DFT results

| Compound | Theory | Remark | Result |
|---|---|---|---|
| Mo/Cu(100) (single adatom, 3% biaxial tensile strain) | PBEsol | not checked against measurements | lowest hopping diffusion barrier 0.639 eV; energy barrier for the exchange mechanism with a surface atom 0.382 eV |
| isolated rhodium adatom on a two-layer pseudomorphic rhodium film on the (0001) surface of ruthenium | RPBE | not checked against measurements; the program warned about an electronic state; functionals disagree on its spin; the added element's arrangement is assumed | lowest hopping diffusion barrier 0.252 eV |